compound, symmetry, functional, remark, formation energy [eV per atom]
tetragonal Ca2S3SeSn2, "I4/mmm, no. 139", rSCAN, doubtful: it includes the strain energy of another functional's geometry, -1.4
orthorhombic Mo3S8Zr, "Imm2, no. 44", DFT (LDA), doubtful: it includes the strain energy of another functional's geometry, -1.3
Cu7PtIn, Imm2, DFT (r2SCAN), -, -0.1
rhombohedral As2S2Se, "R-3m, no. 166", HSE06+D3(BJ), -, -0.1